transition-state theory with Eckart tunneling on PW6B95-D3(BJ)//ωB97X-D3(BJ) predicts that the gas-phase ligand exchange WH2Cp2 + Al(CH3)2Cl → WHCp2Cl + AlH(CH3)2 (remark: not checked against measurements) has a log10 k_HPL at 100 °C (k in cm³/molecule/s) of -28.7, a log10 k_HPL at 200 °C (k in cm³/molecule/s) of -26.0, a log10 k_HPL at 300 °C (k in cm³/molecule/s) of -24.1 and a log10 k_HPL at 400 °C (k in cm³/molecule/s) of -22.8.